{"formula": "triclinic CuPt7Sn8Te8(001)", "sg": "P1", "xc": "RPBE", "adsorption energy of O by RPBE [eV]": 0.62, "adsorption energy of CO by RPBE [eV]": -0.63, "adsorption energy of O less that of CO by RPBE [eV]": 1.25}
{"formula": "tetragonal Hf3N4 (hafnium(IV) nitride)", "sg": "I4/mmm", "case": "(100) slab", "xc": "RPBE", "adsorption energy of O by RPBE [eV]": 0.71}
{"formula": "L12 HfAl3", "sg": "Pm-3m", "case": "(111) surface", "xc": "RPBE", "adsorption energy of O by RPBE [eV]": -1.43}
{"formula": "tetragonal Ni5GeBi(001)", "sg": "I4/mmm", "xc": "RPBE", "remark": "relaxed again to a volume 12% larger than its try's", "adsorption energy of O by RPBE [eV]": 1.67, "adsorption energy of OH by RPBE [eV]": 0.67, "adsorption energy of O less that of OH by RPBE [eV]": 0.99}
{"formula": "hexagonal Tb2Tc3Ga(0001)", "sg": "P63/mmc", "xc": "RPBE", "adsorption energy of O by RPBE [eV]": -0.89, "adsorption energy of N by RPBE [eV]": -1.32, "adsorption energy of N less that of O by RPBE [eV]": -0.43}